First-principles data

When In3GaTe2S2 (space group P3m1) (-0.75% biaxial strain in the (0001) plane) is calculated with PBE+D3(BJ), the V/N is 29.1 A^3/atom.